DFT results

Q: What does r2SCAN+rVV10 give for Rb4BeP2 [R-3m]?
A: The r2SCAN product of volumetric thermal expansion coefficient and isothermal bulk modulus at room temperature is 1.26 MPa/K and the adiabatic temperature change with pressure dT_ad/dP (300 K, r2SCAN with dispersion) is 20.2 K/GPa.

Task: estimate the r2SCAN+rVV10 result for K4BeSb2 [R-3m].
Answer: r2SCAN product of volumetric thermal expansion coefficient and isothermal bulk modulus at room temperature 1.05 MPa/K and adiabatic temperature change with pressure dT_ad/dP (300 K, r2SCAN with dispersion) 22.0 K/GPa